Calculated properties

Crystal  Space group  System  Method  Remark  Defect formation enthalpy ΔHf [eV]
trigonal ordered Ge0.125Si0.875  P3m1  point defect Va_Si⁰ (site 3 of 7), Ge-rich environment, 32 atoms per supercell  r²SCAN  doubtful: the cell, or its vacuum, may be too small for this result  2.89
coesite (silica)  C2/c  point defect Va_O⁰ (site 3 of 5), O-rich environment, 24 atoms per supercell  GGA-PBEsol  -  6.07
tetragonal ZnLaSbO  P4/nmm  point defect Va_Sb⁰, pure-element reservoirs, 32-atom supercell  GGA-PBE  doubtful  1.45
tetragonal ordered Hf0.75Ti0.25O2  I-42m  point defect Va_Hf⁰ (8-fold site), pure-element reservoirs, 24-atom supercell  GGA-PBE  doubtful: it includes the strain energy of another functional's geometry  16.76
trigonal SnTiS3Se  P3m1  point defect Sn_Ti⁰, pure-element reservoirs, 24-atom supercell  LDA  doubtful: it includes the strain energy of another functional's geometry  3.09
rhombohedral Sn2ZnMgO6  R3  point defect Va_Zn⁰, pure-element reservoirs, 40-atom supercell  GGA-PBE  -  6.03
stannite Cu2ZnGeS4  I-42m  neutral Ge vacancy, 32-atom cell, from the pure elements  BLYP+D3(BJ)  doubtful: it includes the strain energy of another functional's geometry  3.04
ilmenite-type lithium tantalate  -  point defect Va_Li⁰, pure-element reservoirs, 40-atom supercell  PET-OMat-S (machine-learned potential)  -  4.24
orthorhombic Al2Co3Ti  Pmma  point defect Va_Al⁰ (site 1 of 2), pure-element reservoirs, 24-atom supercell  MACE-MPA-0 (machine-learned potential)  -  3.17
face-centered cubic rhodium  -  point defect N_i⁰, pure-element reservoirs, 27-atom supercell  SevenNet-l3i5 (machine-learned potential)  -  1.74
WMo3Te8  P-6m2  neutral W-on-Mo antisite (site 2 of 2), 36-atom cell, from the pure elements  PET-OMat-S (machine-learned potential)  doubtful: it includes the strain energy of another functional's geometry  0.59
ReMoNbS6  -  point defect Va_S⁰ (next to 2 Mo and 1 Nb) in a sheet, pure-element reservoirs, 27-atom supercell  PET-OMAD-S (machine-learned potential)  -  2.82